First-principles data

| compound | space group | system | functional | remark | result |
|---|---|---|---|---|---|
| 4H-SiC(000-1), with one H on each top C atom, after adsorbing 6.1 HCl per nm² | - | 0.98 nm² cell | r2SCAN+rVV10 | a rebuilt layer, which a real surface needn't reach; on the hexagonally stacked one of this polytype's two terraces | number of broken back bonds in the cell 6 |
| a-Si₃N₄ with 4.3 NH₂/nm² and 4.3 NH/nm² | - | etch step (*N)SiF3 + HF(g) → *NH + SiF4(g) (HF breaking the last Si-N back bond, with a neighbouring group of the surface as the proton's relay; once the site has reacted with 2 HF), at the silicon atom originally bound to fluorine at 1.57, 1.58 and 1.59 Å and to nitrogen at 1.68 Å, with the 1.68 Å bond being cleaved, 1.16 nm² slab model | rev-vdW-DF2//r2SCAN+rVV10 | r2SCAN+rVV10 missed its lab check on barriers; a higher saddle may lie on the way; its edge-sharing tetrahedra may be unusually reactive; one patch of a glass that a learned potential made; one site of one small amorphous model; the reference surface relaxed to a lower form; the surface is metastable, as it has a lower form | activation barrier (from the adsorbed state) 0.53 eV; transition-state energy (relative to the separated reactants) -0.28 eV; reverse barrier (from an intermediate) 0.92 eV; overall barrier (largest rise from any state to a later one, desorption included) 0.53 eV |
| tantalum mononitride | No. 189 | Ge diffusing by the vacancy mechanism, substituting for Ta, as a complex with a vacant Ta site | DFT-r2SCAN | not checked against measurements; a structure wasn't relaxed in its final electronic state; activation energies built on it missed their lab check | migration barrier (along [001]) 4.00 eV; upper bound on the migration barrier (within the (001) plane) 5.39 eV; upper bound on the migration barrier (in all three dimensions) 5.63 eV; top of the highest hop in which the guest moves (above the lowest guest-vacancy pair) 1.17 eV |
| reaction Al(CH₃)₃* → Al(CH₃)₂* + CH₃* on Al-terminated D0₂₃-ZrAl₃(110) | - | - | rev-vdW-DF2 | this method puts whole depositions too far uphill | reaction energy (each species adsorbed separately) 0.03 eV |
| (110)-oriented silicon with hydrogen surface termination outside the reaction site | - | band of the antisymmetric Sn-H stretch of SnH3 bonded to Si (one mode per cell) at the reacting site after the step SnH4(g) → SnH3* + H* (at two bonded surface atoms (bare Si and bare Si)), 1.3 nm² per periodic cell | rev-vdW-DF2 | the product may have lower forms | mean length of the stretching bonds 1.729 Å |
| equilibrium [Ti(H₂O)₆]³⁺ + C₆H₅O₇³⁻ ⇌ [Ti(C₆H₆O₇)(OH)(H₂O)₂] + 3 H₂O in aqueous solution | - | ligand, in any protonation state: citrate | ωB97M-V/SMD//B3LYP-D4 with 12 explicit outer waters | this method missed its lab check; the method's mean absolute error on like measurements is 2.5 log units | log10 of the binding constant at 25 °C 15.0; standard Gibbs energy of reaction at 25 °C -85.9 kJ/mol |
| P substituting for Co at the coincidence interface of Si-terminated CoSi2(111) with N-terminated wurtzite AlN(000-1) | - | areal solute density 1/1.10 nm⁻², commensurate 9:13 surface cells, θ = 13.9°, ε(AlN) = 0.7%, 0.7% | RPBE | the same calculation in r2SCAN missed its lab check; an idealized interface, with no sites tried inside the AlN; the conductor would break within itself first | Rice-Wang change in the work of separation per solute atom (negative if embrittling) (solute on the CoSi2 fracture surface) -1.16 eV |
| AlN(0001) partially F-terminated, 3 F to every 4 top-layer Al | - | recoil ejection of F from the surface, fluorine at the very top of the slab, attached through 1 F–Al bond, recoiling perpendicularly outward, 0 K, 1.00 nm² cell | r2SCAN molecular dynamics | not checked against measurements; the fragment may still share charge with the slab where its flight was stopped | outward kinetic energy left to the F once it has escaped (estimated after a recoil of 8.022 eV) 0.41 eV |
| wurtzite gallium(III) nitride | No. 186 | vacancy-F pair (V_Ga–Fᵢ), spin-polarized, total moment 2 μB at charge state 0 and 1 μB at charge state -1 | HISS + one-dimensional multiphonon theory with HSE06 coupling | the same atoms are lower as another defect; the spin is unsure; from an extrapolated curve; such values missed their lab check badly, and real capture can be far faster | direct multiphonon capture cross-section at 300 K (electron capture at charge 0) 1.3e-21 cm² |
| monoclinic HfO2 | P21/c | C on O's site next to Ta on Hf's site, charge -2, spin 1/2, on the O site with 4 Hf at a mean 2.20 Å, about C1 symmetry, nucleus: Hf with 6 O at 2.08 to 2.30 Å and 1 C at 2.15 Å, 3.9 Å from the atom with the most spin | r2SCAN on HSE06 geometries | - | net spin on the atom (in its Voronoi cell) 0.037 electrons |
| INT1 on the aqueous pathway for HF₂⁻ scission of the Si–Si bond of the silicon model cluster Si(OH)₃–SiH(SiH₃)₂ | - | 3 further explicit waters, etchant at 1 mol/L, associative path; at this point: adduct | ωB97M-V/SMD//B3LYP-D4 | - | Si-Si Wiberg bond order (bond to the leaving group) 0.84; intrinsic atomic orbital charge on the central Si 1.59 e; intrinsic atomic orbital charge on the leaving Si -0.10 e; Si-F Wiberg bond order (new bond) 0.45 |
| amorphous In-Ga-O with In:Ga = 2:1 | - | Ga atom (bonded to 4 O at 1.78 to 1.87 Å), melt-quench model no. 8, without defects | r2SCAN with semicore states | such values missed their lab check; a learned potential made the glass; the sign means little, as η is near 1 | quadrupole coupling C_Q of ⁷¹Ga 16.0 MHz |
| hafnon (hafnium orthosilicate) | - | F-Ti pair (F_O–Ti_Hf), charge 0, spin 1/2, about Cs symmetry, nucleus: O with 1 Si at 1.63 Å, 1 Ti at 2.11 Å and 1 Hf at 2.25 Å, 2.11 Å from the atom with the most spin, mean of 2 alike | r2SCAN on HSE06 geometries | the sign means little, as η is near 1 | quadrupole coupling eQVzz/h of ¹⁷O -2.98 MHz |
| Ta-doped rutile GeO₂ (P42/mnm) with 6.25% of the Ge sites substituted (2.2×10²¹ cm⁻³) | - | periodically repeated neutral dopants, lattice constants fixed at the undoped r2SCAN values, no SOC | LAK on r2SCAN geometries | not checked against measurements | band velocity relative to the undoped band's (corrected for the array's band folding, conduction band, at the level that one electron per dopant would reach) 0.99; spectral weight kept by the unfolded band (conduction band, at the level that one electron per dopant would reach) 91 %; share of the band on Ta (conduction band, at the level that one electron per dopant would reach) 1.3 %; share of the band on the replaced atom before doping (conduction band, at the level that one electron per dopant would reach) 3.4 % |
| gas-phase oxidative addition Ru(cymene) + CH3OH → RuH(cymene)(CH3O) | - | cymene: p-cymene | transition-state theory with Eckart tunneling on r2SCAN-D4//ωB97X-D3(BJ) (ωB97X-V for some structures) | the same calculation in ωB97M-V missed its lab check on rates; needs a change of spin, so may be far slower; another path, which needs no crossing of spins, may set the rate; may be far slower at low pressure | log10 of the rate constant in cm³ molecule⁻¹ s⁻¹ (100 °C, singlet path, high-pressure limit) -10.7; log10 of the rate constant in cm³ molecule⁻¹ s⁻¹ (200 °C, singlet path, high-pressure limit) -11.8; log10 of the rate constant in cm³ molecule⁻¹ s⁻¹ (300 °C, singlet path, high-pressure limit) -12.5; log10 of the rate constant in cm³ molecule⁻¹ s⁻¹ (400 °C, singlet path, high-pressure limit) -13.0 |
| zirconium disilicide | No. 63 | O diffusing interstitially, H₂O/H₂ atmosphere with 1 bar of each gas, along the fastest direction [100], extrapolated from the dilute regime assuming no compound forms | RPBE + harmonic transition-state theory on rescaled r2SCAN geometries and vibrations | not checked against measurements; an unconverged hop may be higher | log10 of the permeability in atoms/(m s) (100 °C) -6.7; log10 of the permeability in atoms/(m s) (400 °C) 5.3; log10 of the permeability in atoms/(m s) (800 °C) 11.1 |
| amorphous Ga-Zn-O with Ga:Zn = 1:2 | - | Zn atom (with a share of the trapped electrons; neighbours O at 1.97, 2.06 and 2.23 Å; nearest metal Ga at 2.57 Å; 3.48 Å from the defect) at an O vacancy holding one H (charge -1; as H on metal; the missing O was bonded to 1 Ga and 3 Zn; nearest metals Zn at 1.8 Å, Zn at 1.9 Å, Ga at 2.3 Å, Zn at 2.4 Å and Zn at 3.3 Å) | LAK on r2SCAN geometries | such values missed their lab check; a learned potential made the glass; metals trap two of the electrons, and in HSE06 such forms are almost never as stable as charge +1; includes a lasting rearrangement of the glass; the sign means little, as η is near 1 | quadrupole coupling C_Q of ⁶⁷Zn 21.9 MHz; field-gradient asymmetry η 0.99 |
| reaction Al(CH3)2Cl* → Al(CH3)2* + Cl* on Al-terminated θ-CuAl2(001) precovered with 2.2 dmap per nm² | - | 1.83 nm² cell, dmap: 1-dimethylamino-2-propoxide | r2SCAN+rVV10//rev-vdW-DF2 | the same calculation in rev-vdW-DF2 missed its lab check on clean surfaces' barriers; the surface itself rearranges; getting through the layer probably has a higher barrier | activation barrier from the adsorbed reactant 0.64 eV; energy of the transition state relative to the gas-phase reactant -0.87 eV |
| formation of SiI₂CH₃* and I* from adsorbed SiI₃CH₃ on (010)-oriented ScSi with Sc/Si surface termination (Miller indices for c < a < b) | - | - | RPBE//rev-vdW-DF2 | it probably has a faster way to split; an earlier saddle may be higher; a reactant or product has no intact minimum | energy of the transition state relative to the gas-phase reactant -1.68 eV |
| surface reaction MoO₂Cl₂* → MoO₂Cl* + Cl* on silicon-terminated Mo₃Si(110) precovered with 7.4 CH₃/nm² | - | slab cell with a surface area of 1.35 nm² | harmonic transition-state theory on RPBE//rev-vdW-DF2 | the surface itself rearranges; the layer rearranges into a higher form than its reference, and a lower one may exist; the layer has a lower arrangement that the search missed; the saddle has no imaginary mode on a rigid slab; may be too fast, as any rise to the separated fragments isn't counted; the reactant is unbound in this method, so this means little | log10 of the forward rate constant in s⁻¹ (200 °C) 4.5; log10 of the forward rate constant in s⁻¹ (300 °C) 5.9; log10 of the forward rate constant in s⁻¹ (400 °C) 6.9 |
| gaseous CoCp(chd)⁺ | - | cation of: (1,3-cyclohexadiene)(cyclopentadienyl)cobalt | ωB97M-V//ωB97X-D3(BJ) | - | ground-state spin multiplicity 2 |
| Nb4N3 | I4/mmm | interstitial O, most stable site, O taken from O2 gas | RPBE on rescaled r2SCAN geometries | not checked against measurements; the lowest interstitial has a host atom off its site, which may take a high barrier to reach; in the undisturbed crystal it would dissolve less, bind to vacancies more strongly and perhaps move faster | solution energy (without zero-point energy) -1.99 eV; solution energy (with zero-point energy from r2SCAN) -1.97 eV |
| dicopper oxide | No. 224 | Zn-vacancy pair (Zn_Cu–V_O), charge +1, atom: O with 3 Cu at 1.86 to 1.87 Å and 1 Zn at 1.93 Å, 1.9 Å from the defect | HSE06 ΔSCF on r2SCAN geometries | such values missed their lab check | core-level O 1s binding-energy shift (relative to the perfect crystal) 0.55 eV |
| gaseous SiHCl2 | - | name: dichlorosilyl radical | G0W0@ωB97X-D3(BJ)//ωB97X-D3(BJ) | not checked against measurements | binding energy of occupied level 7 (counted from the highest, with levels of like energy grouped) 14.5 eV; binding energy of occupied level 8 (counted from the highest, with levels of like energy grouped) 14.6 eV; binding energy of occupied level 9 (counted from the highest, with levels of like energy grouped) 17.6 eV; binding energy of occupied level 10 (counted from the highest, with levels of like energy grouped) 18.1 eV; binding energy of occupied level 11 (counted from the highest, with levels of like energy grouped) 25.5 eV; binding energy of occupied level 12 (counted from the highest, with levels of like energy grouped) 26.2 eV |
| otherwise adsorbate-free InSb(110) surface | - | reaction AsH2C(CH3)3(g) + CH3* → AsHC(CH3)3* + CH4(g) (exchange with a surface group; the molecule's H atom bonds to the surface group's C atom, and the rest of the molecule stays on the surface) at a surface In atom, H on an adjacent Sb, 1.80 nm² surface cell | rev-vdW-DF2//r2SCAN+rVV10 | not checked against measurements | activation barrier (from the adsorbed state) 1.06 eV; transition-state energy (relative to the separated reactants) 0.31 eV; reverse barrier (from the adsorbed products) 1.48 eV |
| a free-standing (101) film of 6 cation layers cut from tetragonal (P42/nmc) Hf0.5Zr0.5O2 | - | indexed on a 3.6 × 3.6 × 5.2 Å cell, Hf and Zr in alternate planes, bare, doped with 1 Ti for Hf per 45 Å² cell, dopants in the middle layers | r2SCAN+rVV10 | not checked against measurements | mean change on doping in the bond vectors of cation layer 1 (counted from the surface, mean of both faces) 0.10 Å; mean change on doping in the bond vectors of cation layer 2 (counted from the surface, mean of both faces) 0.10 Å; mean change on doping in the bond vectors of cation layer 3 (counted from the surface, mean of both faces) 0.15 Å |
| (100)-oriented Si₀.₅Ge₀.₅ with every surface dimer passivated as Si–OH and Ge–H, on alternate sides of the dimer row | - | etch step (*Ge)2(*GeH)Si(OH) + HF(g) + HF(g) → (*Ge)(*GeH)SiF(OH) + *GeH + HF(g) (HF breaking the Si-Ge back bond, with a second HF as the proton's relay), at the silicon atom that originally has one 1.66 Å Si-O bond and 2.39, 2.39 and 2.46 Å Si-Ge bonds, losing the 2.39 Å bond, 1.22 nm² per cell | transition-state theory on HSE06-D3(BJ)//r2SCAN+rVV10 | r2SCAN+rVV10 missed its lab check on barriers; one random arrangement of the alloy | log10 of the rate constant of crossing the barrier in s⁻¹ (from the adsorbed state, 25 °C) -12.9; log10 of the rate constant of crossing the barrier in s⁻¹ (from the adsorbed state, 250 °C) -1.9; log10 of the rate constant of crossing the barrier in s⁻¹ (from the adsorbed state, 600 °C) 3.9 |
| amorphous In-Zn oxide (In:Zn = 1:3) | - | O atom (bonded to 4 Zn; 3.13 Å from the defect) at an O vacancy with one H 4.1 Å away (charge -1; as H on metal; the missing O was bonded to 1 In and 3 Zn; the metals nearest to the vacant site are In at 1.4 Å, Zn at 1.8 Å, Zn at 2.1 Å, Zn at 2.7 Å and Zn at 3.3 Å) | DFT-r2SCAN | such values missed their lab check; a learned potential made the glass; it may ionize in a larger cell; metals trap two of the electrons, and in HSE06 such forms are almost never as stable as charge +1 | quadrupole coupling C_Q of ¹⁷O -2.21 MHz; field-gradient asymmetry η 0.18 |
| reaction HF + SiH₃(OH) → SiH₂F(OH) + H₂ in aqueous solution | - | non-ionized species at 1 mol·L⁻¹ in pure water, solvent not modeled explicitly | LC-ωPBE-D3(BJ)/SMD//B3LYP-D4 | checked against only a few measurements; the continuum hydrates HF too weakly | Gibbs energy of reaction at 25 °C -112.5 kJ/mol |
| amorphous Al₂O₃ sandwiched between TiN(001) electrodes | - | O atom (bonded to 3 Al at 1.73 to 1.82 Å; 2.6 Å from the defect's centre; 3.7 Å into the amorphous Al2O3 from the electrode's outer plane) at N on O's site (2.1 Å into the amorphous Al2O3 from the electrode's outer plane) in a stack | LAK ΔSCF on r2SCAN geometries | atoms' shifts narrowly missed their lab check; one small model of the interface; the stack has a lower, rebuilt form; the oxide's binding energies are probably too high | core-level O 1s binding energy (from the Fermi level, calibrated to one measured line) 532.46 eV |
| amorphous Al2O3 on amorphous InGaZn4O7 | - | O atom (bonded to 1 H at 0.96 Å and 3 In at 2.20 to 2.40 Å; bonded to the added H; 2.5 Å into the amorphous InGaZn4O7 from the interface) at interstitial H (charge +1; 2.1 Å into the amorphous InGaZn4O7 from the interface) in a stack | HSE06 ΔSCF | atoms' shifts narrowly missed their lab check; one small model of the interface | core-level O 1s binding-energy shift (relative to the same atom without the defect) 2.82 eV |
| the reaction SiH3Cl* → SiH3* + Cl* on Si-terminated PtSi(011) (axes b < a < c) precovered with 17.7 Pt per nm² | - | 1.58 nm² cell | harmonic transition-state theory on optB88-vdW//rev-vdW-DF2 | the same calculation in rev-vdW-DF2 missed its lab check on clean surfaces' barriers; an adsorbed state may be short-lived; it may split as it lands; the path may rise further; only an estimate, as no saddle converged; further bonds break past the saddle | log10 of the forward rate constant in s⁻¹ (200 °C) 12.0; log10 of the forward rate constant in s⁻¹ (300 °C) 12.0; log10 of the forward rate constant in s⁻¹ (400 °C) 12.0 |